First-principles data

With r²SCAN, we obtain for Sr7Cu44As23 (space group Fm-3m) a modulus of rigidity of 35.0 GPa, an elastic modulus of 93.6 GPa, a Poisson ratio (ν) of 0.34, a D_calc of 7.37 g/cm³, an incompressibility K of 96.1 GPa and an A^U of 0.10.
With r²SCAN, we obtain for LaHfTiIr2 (space group #119) a modulus of rigidity of 29.7 GPa, an elastic modulus of 83.3 GPa, a Poisson ratio (ν) of 0.40, a D_calc of 11.7 g/cm³, an incompressibility K of 139 GPa and an A^U of 0.33.
Calculations on Ni6IrCu (space group #123) with r²SCAN yield a modulus of rigidity of 102 GPa, an elastic modulus of 265 GPa, a Poisson ratio (ν) of 0.30, a D_calc of 11.3 g/cm³, an incompressibility K of 221 GPa and an A^U of 0.91.
In experiments on Au5Al2 (orthorhombic), the density is 14.9 g/cm³. With r²SCAN, we obtain for Au5Al2 (space group #15) a modulus of rigidity of 26.4 GPa, an elastic modulus of 74.0 GPa, a Poisson ratio (ν) of 0.40, a D_calc of 14.3 g/cm³, an incompressibility K of 124 GPa and an A^U of 1.4.
Calculations on Cs2MgH4 (space group #62) with r²SCAN yield a modulus of rigidity of 8.3 GPa, an elastic modulus of 20.5 GPa, a Poisson ratio (ν) of 0.23, a D_calc of 2.99 g/cm³, an incompressibility K of 12.7 GPa and an A^U of 0.04.
Calculations on Hg2SiS4 (space group #121) with r2SCAN+rVV10 yield a modulus of rigidity of 13.6 GPa, an elastic modulus of 36.4 GPa, a Poisson ratio (ν) of 0.34, a D_calc of 5.47 g/cm³, an incompressibility K of 38.2 GPa and an A^U of 1.3.
With r²SCAN, we obtain for YNiBN (space group #129) a modulus of rigidity of 113 GPa, an elastic modulus of 284 GPa, a Poisson ratio (ν) of 0.26, a D_calc of 6.31 g/cm³, an incompressibility K of 193 GPa and an A^U of 0.30.
Calculations on Mg4PdAg3 (space group #123) with r²SCAN yield a modulus of rigidity of 31.3 GPa, an elastic modulus of 82.6 GPa, a Poisson ratio (ν) of 0.32, a D_calc of 6.27 g/cm³, an incompressibility K of 76.7 GPa and an A^U of 2.8.